DFT results

We ran PBEsol on V6RuCo (Pm-3, cubic) (+1% uniaxial strain along [001]) and found that its mean atomic volume is 13 Å^3/atom.